Calculated properties

When the InNb5 (1 1 0) surface (P4/mmm) (9.6 Å film) is calculated with r²SCAN, the surface energy is 2.03 J/m². We ran r2SCAN+SOC on a neutral N interstitial in Zr6CN (P-31c) (32-atom cell, from the pure elements) and found that its formation energy is -3.85 eV. When Ni4CuTi (R3m) is calculated with EAM (force field), the shear modulus (Hill average) is 59.14 GPa, the Young's modulus (Hill average) is 154.4 GPa, the highest zone-centre vibration of the computed cell is 432.6 cm⁻¹, the energy of mixing from TiCu5 and TiNi5 in the F-43m structure is 18.99 meV/atom, the Poisson's ratio (Hill average) is 0.305 and the longitudinal speed of sound in a polycrystal is 5.226 km/s. When a neutral Zn-on-Y antisite (site 3 of 3) in Y5IrZn4 (P4/mmm) (40-atom cell, from the pure elements) is calculated with vdW-DF2 (remark: doubtful: it includes the strain energy of another functional's geometry), the formation energy is 1.31 eV.